First-principles data

According to RPA@PBEsol//r2SCAN+rVV10, SiH4 adsorbed on Si(111), with one F on each top Si atom (coverage 0.87 per nm², intact) (remark: not checked against measurements; an idealized termination) has an adsorption energy, defined as E(adsorbate/surface) − E(surface) − E(free adsorbate) of -0.09 eV.

According to ωB97M-V//r2SCAN+rVV10, CF3COOH adsorbed on α-cristobalite SiO2(101) with 2.4 OSiMe3 and 2.4 OH per nm² (coverage 0.61 per nm², intact) (remark: not checked against measurements; distant slab atoms move, so it may depend on the cell's size; one of several forms of this termination; at best metastable, as a reacted form is lower in r2SCAN+rVV10) has an adsorption energy, defined as E(adsorbate/surface) − E(surface) − E(free adsorbate) of -0.86 eV.

At the rev-vdW-DF2//r2SCAN+rVV10 level, Ge(OEt)4 adsorbed on hydroxylated α-Al2O3(0001), with 15.3 bridging OH per nm² (non-dissociative adsorption, θ = 0.73 nm⁻²) (remark: not checked against measurements) shows an adsorption energy, defined as E(adsorbate/surface) − E(surface) − E(free adsorbate) of -1.03 eV.

According to RPBE//rev-vdW-DF2, Al(acac)(CH3)2 on the Ru(10-15) surface (acac: acetylacetonate) (remark: the same calculation in rev-vdW-DF2 missed its lab check; some starts fell apart, so it may be short-lived) has an energy of adsorption (negative = exothermic) of -0.27 eV and a formation energy w.r.t. Al(s) + CH4(g) + H2O(g) + H2(g) of 5.52 eV.

At the HSE06-D3//r2SCAN+rVV10 level, Ta(NMe2)5 adsorbed on hydroxylated monoclinic HfO2(-111), with 2.3 terminal OH, 2.3 bridging OH and 2.3 H2O per nm² (non-dissociative adsorption, θ = 0.76 nm⁻²) (remark: not checked against measurements) shows an adsorption energy, defined as E(adsorbate/surface) − E(surface) − E(free adsorbate) of -1.14 eV.